Simulation summary

cubic SiC (No. 216), (110) surface, slab thickness 18.5 Å, 1×1 surface unit cell, geometry optimized, interplanar distance at the cut 1.54 Å, mixed Si/C termination on both faces / r2SCAN (remark: on a k-mesh that may miss the band edges) / calculated band gap of the slab (with its surface states) 0.68 eV
molybdenite (MoS2) (No. 194), point defect Sr(Mo) / DD-RSH-CAM / distance from the Sr atom to its nearest neighbour, S (charge 0) 2.63 Å / displacement of the Sr atom from the lattice site (charge 0) 0.33 Å / distance from the Sr atom to its nearest neighbour, S (charge -1) 2.67 Å / displacement of the Sr atom from the lattice site (charge -1) 0.02 Å / distance from the Sr atom to its nearest neighbour, S (charge -2) 2.66 Å / displacement of the Sr atom from the lattice site (charge -2) 0.02 Å
substrate-free Hf0.5Zr0.5O2 film 3 cation layers thick, cut parallel to the (101) plane of the tetragonal P42/nmc crystal, indexed on a 3.6 × 3.6 × 5.2 Å cell, Hf and Zr in alternate planes, in-plane lattice relaxed, with areas as cut, bare / r2SCAN+rVV10 (remark: not checked against measurements; the film left that phase as it relaxed, and what it became depends on the search) / mean bond length in cation layer 1 (counted from the surface, mean of both faces) 2.162 Å / mean bond length in cation layer 2 (counted from the surface, mean of both faces) 2.161 Å
In-Ga-Zn oxide (amorphous, 5:1:3 metal atomic ratio), In atom (with a share of the trapped electrons; neighbours O at 2.10, 2.21, 2.27, 2.30 and 2.36 Å; nearest metal In at 2.75 Å; 2.64 Å from the defect) at interstitial H (charge -1; as a hydroxyl; nearest metals Zn at 2.6 Å, In at 2.6 Å, Zn at 3.0 Å, In at 3.0 Å and In at 3.2 Å) / HSE06 ΔSCF on r2SCAN geometries (remark: not checked against measurements; a learned potential made the glass; it may ionize in a larger cell; metals trap two of the electrons, and in HSE06 such forms are almost never as stable as charge +1; includes a lasting rearrangement of the glass; without the cell's charged background, about 0.2 eV higher per unit of positive charge) / core-level In 3d binding-energy shift (relative to its element's mean in the defect-free film) -0.60 eV
corundum (Al2O3), point defect Pt(Al), charge state +1, free-carrier scattering neglected, directionally averaged / HSE06 (partly with r2SCAN force constants) + T-matrix and Boltzmann transport (remark: the same calculation in r2SCAN missed its lab check on dopants that give free carriers; the defect's scattering is probably a little low) / lattice thermal conductivity at 300 K (1e17 defects/cm³) 37.3 W/(m K) / lattice thermal conductivity at 300 K (1e18 defects/cm³) 37.0 W/(m K) / lattice thermal conductivity at 300 K (1e19 defects/cm³) 34.7 W/(m K) / lattice thermal conductivity at 300 K (1e20 defects/cm³) 24.7 W/(m K) / lattice thermal conductivity at 300 K (1e21 defects/cm³) 10.6 W/(m K)
the gas-phase reaction V(OiPr)4 + NH3 → V(NH2)(OiPr)3 + iPrOH / ωB97M-V//PBE0-D3(BJ) (remark: not checked against measurements) / reaction enthalpy at 298 K 52.4 kJ/mol / Gibbs energy of reaction at 298 K and 1 bar 41 kJ/mol / Gibbs energy of reaction at 500 K and 1 bar 30 kJ/mol / Gibbs energy of reaction at 700 K and 1 bar 19 kJ/mol
the aqueous equilibrium [TaO(OH)3(H2O)2] + C4H7NO4 ⇌ [Ta(C4H5NO4)(OH)3] + 3 H2O, ligand, in any protonation state: iminodiacetate / ωB97M-V/SMD//B3LYP-D4 with 12 explicit outer waters (remark: not checked against measurements, and ωB97M-V/SMD's mean absolute error on binding constants is 1.8 log units) / log10 of the equilibrium constant at 25 °C 5.1 / standard Gibbs energy of reaction at 25 °C -29.4 kJ/mol
bare (110)-oriented molybdenum surface, surface Mo atom (bonded to 10 Mo, and to 2 Cl and Mo of the adsorbate; 0.3 Å above the adsorbate-free surface's top heavy atom; one of 2 alike) beside reacted MoCl5 (split into ClMo (on Mo) and 4 × Cl (on Mo)), adsorbed at an areal density of 0.89/nm² / r2SCAN ΔSCF on r2SCAN+rVV10 geometries (remark: its lab check passed, but had no case like this; other products may be lower) / core-level Mo 3d5/2 binding energy (from the Fermi level, calibrated to one measured line) 227.88 eV / core-level Mo 3d5/2 binding-energy shift (relative to the substrate's own line) -0.01 eV / initial-state part of the Mo 3d5/2 shift (relative to the substrate's own line) 0.18 eV / final-state (screening) part of the Mo 3d5/2 shift (relative to the substrate's own line) -0.19 eV
the reaction CH3NCCH2* → CH2CNCH2* + H* on Si-terminated CoSi2(111) / harmonic transition-state theory on r2SCAN+rVV10//rev-vdW-DF2 (remark: the same calculation in rev-vdW-DF2 missed its lab check on barriers) / log10 of the forward rate constant in s⁻¹ (200 °C) -3.2 / log10 of the forward rate constant in s⁻¹ (300 °C) -0.5 / log10 of the forward rate constant in s⁻¹ (400 °C) 1.4 / log10 of the backward rate constant in s⁻¹ (300 °C, per site at unit coverages) 8.4 / log10 of the reaction probability per collision from the gas (300 °C) 0.0
monoclinic ordered In0.125Al0.875N (No. 8), point defect P(In), alloy with an ordered atomic arrangement / DD-RSH-CAM (remark: a further charge may be stable) / highest stable charge 2 e / lowest stable charge 0.00 e
oxygen vacancy in amorphous gallium–zinc oxide (Ga:Zn atomic ratio 1:2), 28 electron-trapping sites sampled, Fermi level at the CBM / r2SCAN (remark: a learned potential made the glass; not checked against measurements) / share of sites whose stable charge is +2 61 % / share of sites whose stable charge is 0 39 %
hydroxylated monoclinic ZrO2(-111) with 4.5 bridging OH nm⁻², reaction O-H* + RuO4 → O-RuO3(OH)*, supercell area 1.33 nm², p_gas = 10 Pa / transition-state theory on rev-vdW-DF2//r2SCAN+rVV10 (remark: this method missed its lab check on sticking probabilities; includes a rearrangement of the surface; other bonds change too; the product can fall back, so it assumes a further step that takes 1 s) / log10 of the net rate per site in s⁻¹, ignoring competing reactions (150 °C) -3.0 / log10 of the net rate per site in s⁻¹, ignoring competing reactions (250 °C) -4.9 / log10 of the net rate per site in s⁻¹, ignoring competing reactions (350 °C) -6.2 / log10 of the net rate per site in s⁻¹, ignoring competing reactions (450 °C) -7.1